Computed values

formula	symmetry	system	theory	remark	result
HfAg	P4/nmm, no. 129	-	SevenNet-l3i5 (machine-learned potential)	-	K0 114 GPa
1T-TaS2	-	-	HSEsol	doubtful: it includes the strain energy of another functional's geometry	ΔE relative to Fmm2 31.21 meV atom⁻¹
GaBr2I	C2/m, no. 12	under 4 GPa pressure	r²SCAN+D3(BJ)	doubtful	harmonic average of the effective mass of holes over crystal directions 1.282 mₑ
C2H6Zn	P21/c, no. 14	under 3 GPa pressure	PBEsol+D3(BJ)	-	harmonic average of the effective mass of holes over crystal directions 1.470 mₑ